Simulation summary

Calculations on the gas-phase reaction Fe(PF3)4 → Fe(PF3)3 + PF3 with PBE0-D3(BJ) (remark: this method missed its lab check) yield a bond dissociation enthalpy at 298 K of 146.6 kJ/mol and a reaction entropy at 298 K and 1 bar of 177 J/(mol K). Calculations on the gas-phase reaction TiHCl3 → TiCl3 + H with r2SCAN-D4//PBE0-D3(BJ) (remark: not checked against measurements) yield a bond dissociation enthalpy at 298 K of 225.3 kJ/mol. Calculations on the gas-phase reaction Si(OMe)3(OPh) → Si(OMe)3 + OPh with PBE0-D3(BJ) (remark: not checked against measurements) yield a bond dissociation enthalpy at 298 K of 424.0 kJ/mol and a reaction entropy at 298 K and 1 bar of 189 J/(mol K). Calculations on the gas-phase reaction SiF4(C2H4) → SiF4 + C2H4 with ωB97M(2)//PBE0-D3(BJ) (remark: not checked against measurements; a ligand is only loosely held) yield a bond dissociation enthalpy at 298 K of 4.1 kJ/mol. With CCSD(T)//PBE0-D3(BJ), we obtain for the gas-phase reaction AuMe3(C2Me2) → AuMe3 + butyne (C2Me2: 2-butyne, butyne: 2-butyne) a bond dissociation enthalpy at 298 K of 84.3 kJ/mol. Calculations on the gas-phase reaction MoCl5(hmds) → MoCl5 + hmds (hmds: bis(trimethylsilyl)amido) with ωB97M-V//PBE0-D3(BJ) (remark: not checked against measurements; unsure, as CCSD(T) disagrees) yield a bond dissociation enthalpy at 298 K of 128.8 kJ/mol, a Gibbs energy of reaction at 298 K and 1 bar of 60 kJ/mol, a Gibbs energy of reaction at 500 K and 1 bar of 13 kJ/mol and a Gibbs energy of reaction at 700 K and 1 bar of -34 kJ/mol. With r2SCAN-D4//PBE0-D3(BJ), we obtain for the gas-phase reaction ZnH(OtBu) → ZnH + OtBu (remark: not checked against measurements) a bond dissociation enthalpy at 298 K of 356.3 kJ/mol. With ωB97M-V//PBE0-D3(BJ), we obtain for the gas-phase reaction SnMe3(NH2) → SnMe2(NH2) + Me a bond dissociation enthalpy at 298 K of 282.7 kJ/mol, a Gibbs energy of reaction at 298 K and 1 bar of 238 kJ/mol, a Gibbs energy of reaction at 500 K and 1 bar of 206 kJ/mol and a Gibbs energy of reaction at 700 K and 1 bar of 174 kJ/mol. With PBE0-D3(BJ), we obtain for the gas-phase reaction AuMe(PF3) → AuMe + PF3 (remark: this method missed its lab check) a bond dissociation enthalpy at 298 K of 146.8 kJ/mol and a reaction entropy at 298 K and 1 bar of 152 J/(mol K). Calculations on the gas-phase reaction In(allyl)3 → In(allyl)2 + allyl with ωB97M(2)//PBE0-D3(BJ) (remark: not checked against measurements) yield a bond dissociation enthalpy at 298 K of 193.0 kJ/mol. Calculations on the gas-phase reaction Ti(vinyl)4 → Ti(vinyl)3 + vinyl with ωB97M-V//PBE0-D3(BJ) (remark: not checked against measurements) yield a bond dissociation enthalpy at 298 K of 243.1 kJ/mol, a Gibbs energy of reaction at 298 K and 1 bar of 199 kJ/mol, a Gibbs energy of reaction at 500 K and 1 bar of 166 kJ/mol and a Gibbs energy of reaction at 700 K and 1 bar of 131 kJ/mol. With CCSD(T)//PBE0-D3(BJ), we obtain for the gas-phase reaction RhCp(CO)(CNMe) → RhCp(CO) + CNMe (CNMe: methyl isocyanide) (remark: not checked against measurements; a ground state's spin is unsure) a bond dissociation enthalpy at 298 K of 233.8 kJ/mol. Calculations on the gas-phase reaction CrBr3 → CrBr2 + Br with r2SCAN-D4//PBE0-D3(BJ) yield a bond dissociation enthalpy at 298 K of 257.7 kJ/mol. With PBE0-D3(BJ), we obtain for the gas-phase reaction Ge(SiH3)4 → Ge(SiH3)3 + SiH3 a bond dissociation enthalpy at 298 K of 285.0 kJ/mol and a reaction entropy at 298 K and 1 bar of 176 J/(mol K). Calculations on the gas-phase reaction Rh(MeCp)(C4H6) → Rh(MeCp) + butadiene (C4H6: butadiene) with CCSD(T)//PBE0-D3(BJ) (remark: not checked against measurements) yield a bond dissociation enthalpy at 298 K of 356.9 kJ/mol. Calculations on the gas-phase reaction Al(CH2tBu)Cl2 → AlCl2 + CH2tBu with CCSD(T)//PBE0-D3(BJ) (remark: not checked against measurements) yield a bond dissociation enthalpy at 298 K of 335.7 kJ/mol. Calculations on the gas-phase reaction TaCl3(NH2)2 → TaCl2(NH2)2 + Cl with r2SCAN-D4//PBE0-D3(BJ) yield a bond dissociation enthalpy at 298 K of 403.1 kJ/mol. With ωB97M-V//PBE0-D3(BJ), we obtain for the gas-phase reaction AlMe2(OAc) → AlMe2 + OAc (remark: not checked against measurements) a bond dissociation enthalpy at 298 K of 599.9 kJ/mol, a Gibbs energy of reaction at 298 K and 1 bar of 543 kJ/mol, a Gibbs energy of reaction at 500 K and 1 bar of 504 kJ/mol and a Gibbs energy of reaction at 700 K and 1 bar of 466 kJ/mol. With CCSD(T)//PBE0-D3(BJ), we obtain for the gas-phase reaction SnCl3I → SnCl3 + I a bond dissociation enthalpy at 298 K of 239.0 kJ/mol. With ωB97M(2)//PBE0-D3(BJ), we obtain for the gas-phase reaction Y(OMe)3 → Y(OMe)2 + OMe (remark: not checked against measurements) a bond dissociation enthalpy at 298 K of 451.0 kJ/mol. Calculations on the gas-phase reaction InF3(OMe2) → InF3 + Me2O with CCSD(T)//PBE0-D3(BJ) yield a bond dissociation enthalpy at 298 K of 117.8 kJ/mol. Calculations on the gas-phase reaction HfCl3I → HfCl2I + Cl with PBE0-D3(BJ) (remark: not checked against measurements) yield a bond dissociation enthalpy at 298 K of 499.8 kJ/mol and a reaction entropy at 298 K and 1 bar of 142 J/(mol K). With ωB97M-V//PBE0-D3(BJ), we obtain for the gas-phase reaction Pt(CO)3(PEt3) → Pt(CO)3 + PEt3 (remark: not checked against measurements) a bond dissociation enthalpy at 298 K of 119.1 kJ/mol, a Gibbs energy of reaction at 298 K and 1 bar of 66 kJ/mol, a Gibbs energy of reaction at 500 K and 1 bar of 27 kJ/mol and a Gibbs energy of reaction at 700 K and 1 bar of -12 kJ/mol. Calculations on the gas-phase reaction In(NEt2)3 → In(NEt2)2 + NEt2 with r2SCAN-D4//PBE0-D3(BJ) (remark: not checked against measurements) yield a bond dissociation enthalpy at 298 K of 188.7 kJ/mol.